At the DFT (LDA) level, Ti3GeC (space group Cmcm) (remark: doubtful: it includes the strain energy of another functional's geometry) shows a ΔE_f of -0.8 eV per atom. At the DFT-HSE06 level, Y₂Cr₂CSi₂ (space group C2/m, #12) (remark: doubtful: it includes the strain energy of another functional's geometry) shows a ΔE_f of -0.3 eV per atom. According to DFT-r2SCAN, ScU₃Cu₈Si₈ (space group I4mm, #107) (remark: doubtful: it includes the strain energy of another functional's geometry) has a ΔE_f of -0.4 eV per atom. At the AM05 level, Co₅Ag₂Cu (space group P3m1, #156) (remark: doubtful: it includes the strain energy of another functional's geometry) shows a ΔE_f of 0.3 eV per atom. At the SevenNet-l3i5 (machine-learned potential) level, Bi₂InO₄F (space group C2/m, #12) shows a ΔE_f of -1.5 eV per atom. At the SevenNet-0 (machine-learned potential) level, Au₅Cu₂Ni₂ (space group Imm2, #44) shows a ΔE_f of 0.0 eV per atom. According to PBEsol+D3(BJ), SrAu2Cu (space group R-3m) (remark: doubtful: it includes the strain energy of another functional's geometry) has a ΔE_f of -0.3 eV per atom. At the DFT-HSE06 level, MgSc5Cu3Ni3 (space group Imm2) shows a ΔE_f of -0.3 eV per atom. At the r2SCAN+rVV10 level, FeCoNi₃Pt₃ (space group C2/m, #12) shows a ΔE_f of -0.2 eV per atom. According to DFT-PBEsol, AmCl3 (space group P63/m) has a ΔE_f of -2.1 eV per atom. Experimentally, it has a formation enthalpy of -251.3 kcal/mol, or -2.724 eV/atom (298 K). At the DFT-r2SCAN level, CaMnRhP2 (space group I-4m2) (remark: doubtful: it includes the strain energy of another functional's geometry) shows a ΔE_f of -0.9 eV per atom. According to PET-OMat-S (machine-learned potential), Tl₅BiSe₄ (space group C2/m, #12) has a ΔE_f of -0.4 eV per atom. At the DFT-PBEsol level, Ba4SrAu2O8 (space group I4/mmm) shows a ΔE_f of -2.0 eV per atom. According to optPBE-vdW, Co₃OsGa (space group Cm, #8) has a ΔE_f of 0.0 eV per atom. According to SevenNet-l3i5 (machine-learned potential), U₃O₈ (uranous-uranic oxide) (space group Cmmm, #65) has a ΔE_f of -3.2 eV per atom. Measurements on U3O8 (Amm2) find a formation enthalpy of -854.4 kcal/mol (298 K, combustion calorimetry). At the DFT-PBEsol level, Ti₂Ir₂SiGe (space group P6̄m2, #187) shows a ΔE_f of -0.8 eV per atom.